Within r²SCAN, Sc4FeGa3 (P4/mmm) is found to have a bulk over shear modulus of 2.04.
Within r²SCAN, hexagonal niobium gold carbide (Nb4AuC3) (No. 194) is found to have a bulk over shear modulus of 2.35.
Within r²SCAN, hexagonal calcium ruthenium boride (CaRu3B2) (No. 191) is found to have a bulk over shear modulus of 2.68.
Within r²SCAN, tetragonal lanthanum scandium silver oxide (La2ScAgO) (No. 123) (remark: metallic, and in good metals electrons carry most of the heat) is found to have a bulk over shear modulus of 2.52, a longitudinal sound speed of 4.07 km/s, a transverse sound speed of 2.07 km/s, a mean sound speed of 2.32 km/s, a Debye temperature of 242 K and a minimum lattice thermal conductivity of 0.56 W/(m K).
Within r²SCAN, cubic La5Mg2Ru3 intermetallic (No. 199) is found to have a bulk over shear modulus of 5.63.
rhombohedral Sn2Ge4Te7 (No. 166) was studied in r2SCAN+rVV10, where its bulk over shear modulus equals 2.47.
Within r²SCAN, cubic TiMnCoRh intermetallic (No. 216) is found to have a bulk over shear modulus of 2.74.
Within r2SCAN+U, trigonal zinc manganese oxide (ZnMn2O6) (No. 162) is found to have a bulk over shear modulus of 3.77, a transverse sound speed of 2.88 km/s, a mean sound speed of 3.25 km/s and a Debye temperature of 453 K.
Within r²SCAN, monoclinic Ba8IrAgAu2 intermetallic (No. 10) is found to have a bulk over shear modulus of 2.34.
Within r²SCAN, rhombohedral Fe6Co intermetallic (No. 148) is found to have a bulk over shear modulus of 3.02.
cubic lanthanum rhodium phosphide (La4Rh7P6) (No. 229) was studied in r²SCAN, where its bulk over shear modulus equals 3.25.
Within r²SCAN, Ba2ScSnO6 (Fm-3m) is found to have a bulk over shear modulus of 2.26.
Within r²SCAN, hexagonal Hf4AuC2Sb (No. 187) is found to have a bulk over shear modulus of 3.02.
cubic chromium manganese rhodium germanide (CrMnRhGe) (No. 216) was studied in r²SCAN, where its bulk over shear modulus equals 3.34.
tetragonal Ni5SbAs (No. 123) was studied in r²SCAN, where its bulk over shear modulus equals 3.21, its transverse sound speed equals 2.47 km/s, its mean sound speed equals 2.78 km/s and its Debye temperature equals 354 K.
tetragonal strontium palladium copper antimonide (Sr2PdCu4Sb3) (No. 115) was studied in r²SCAN (remark: metallic, and in good metals electrons carry most of the heat), where its bulk over shear modulus equals 3.63, its longitudinal sound speed equals 3.80 km/s, its transverse sound speed equals 1.70 km/s, its mean sound speed equals 1.92 km/s, its Debye temperature equals 207 K and its minimum lattice thermal conductivity equals 0.53 W/(m K).
Within r2SCAN+U+rVV10, triclinic Ni(CO3)(O2) (No. 1) is found to have a bulk over shear modulus of 1.75, a longitudinal sound speed of 4.53 km/s, a transverse sound speed of 2.58 km/s, a mean sound speed of 2.87 km/s, a Debye temperature of 381 K and a minimum lattice thermal conductivity of 1.1 W/(m K).
Within r²SCAN, rhombohedral cesium molybdenum selenide (CsMo6Se7) (No. 148) is found to have a bulk over shear modulus of 3.43, a transverse sound speed of 1.28 km/s, a mean sound speed of 1.44 km/s and a Debye temperature of 148 K.
monoclinic CoP2O7 (No. 4) was studied in r2SCAN+U, where its bulk over shear modulus equals 1.57, its longitudinal sound speed equals 6.72 km/s, its transverse sound speed equals 3.94 km/s, its mean sound speed equals 4.37 km/s, its Debye temperature equals 576 K and its minimum lattice thermal conductivity equals 1.6 W/(m K).
orthorhombic lanthanum iridium telluride (La4IrTe3) (No. 65) was studied in r2SCAN+rVV10, where its bulk over shear modulus equals 2.07.
Within r²SCAN, tetragonal Sr2CaAu4Ga3 intermetallic (No. 115) is found to have a bulk over shear modulus of 3.44.
tetragonal Fe2GaAl intermetallic (No. 123) was studied in r²SCAN, where its bulk over shear modulus equals 1.73, its longitudinal sound speed equals 6.10 km/s, its transverse sound speed equals 3.49 km/s, its mean sound speed equals 3.88 km/s and its Debye temperature equals 493 K.
Within r²SCAN, tetragonal lanthanum platinum indium germanide (La2Pt3InGe4) (No. 115) is found to have a bulk over shear modulus of 3.76 and a transverse sound speed of 1.73 km/s.
Within r²SCAN, tetragonal strontium rhodium tin phosphide (SrRh2SnP) (No. 129) (remark: metallic, and in good metals electrons carry most of the heat) is found to have a bulk over shear modulus of 2.94, a longitudinal sound speed of 4.69 km/s, a transverse sound speed of 2.27 km/s, a mean sound speed of 2.55 km/s, a Debye temperature of 284 K and a minimum lattice thermal conductivity of 0.72 W/(m K).
orthorhombic calcium niobium oxide (Ca2NbO4) (No. 55) was studied in r²SCAN, where its bulk over shear modulus equals 2.04, its longitudinal sound speed equals 7.30 km/s, its transverse sound speed equals 3.97 km/s, its mean sound speed equals 4.43 km/s, its Debye temperature equals 566 K and its minimum lattice thermal conductivity equals 1.6 W/(m K).